a-SiO2 (4.1 OH/nm²), reaction O-H* + Ni(dmap)2 → O-Ni(dmap)* + Hdmap (Ni(dmap)2 = bis(1-dimethylamino-2-propoxo)nickel) at a full inhibitor layer of (dimethylamino)trimethylsilane (bound by SiMe3(NMe2) + H* → SiC3H9* + C2H7N; 2.8 per nm²), simulation cell cross-section 1.45 nm²; r²SCAN+rVV10 (remark: not checked against measurements; crowded by its periodic images; from a constrained structure, not a true saddle; its electronic state is in doubt; one patch of a glass that a learned potential made; the slab has a lower form); activation energy from the adsorbed state 2.84 eV